Calculated properties

AlSbSe3 (space group Cmc21)
functional: r2SCAN+rVV10, averaged at 300 K
average hole effective mass: 1.02 m0

ScPd5Al2 (space group I4/mmm)
functional: r²SCAN
E_f: -0.9 eV atom⁻¹

ScHfN2 (space group I41/amd)
functional: r²SCAN
lowest principal plasma energy: 6.45 eV
solar absorptance αs (flat surface): 24 %
negative of the ratio of the real to the imaginary part of the permittivity at 633 nm: 6.98
reflectance at 633 nm: 90 %
difference in reflectivity between polarization directions at a wavelength of 633 nm: 4 points
intermediate-to-maximum principal plasma frequency ratio: 1

H8Si7O3F6 (space group P1), start: r²SCAN
functional: GW (G0W0@r2SCAN)
calculated band gap: 5.4 eV